Computed values

According to TASK, AgYS2 [R3m] has a calculated E_gap of 2.70 eV.

At the r²SCAN-L level, Ca2PtRh3 [R-3m, No. 166] shows a calculated E_gap of 0.00 eV.